DFT-r2SCAN gives NiAs-type SnCu in P63/mmc (+2.4% biaxial strain in the (0001) plane, other dimensions held) a density of states within about 0.2 eV of the Fermi level of 0.312 states/eV per atom, a mean Fermi velocity of 11.60 10⁵ m/s, a Drude plasma energy (mean over directions) of 8.199 eV, a Drude plasma energy (in the basal plane) of 8.510 eV, a Drude plasma energy (along c) of 7.538 eV and a resistivity times mean free path, ρλ (mean over directions) of 9.175 10⁻¹⁶ Ω m².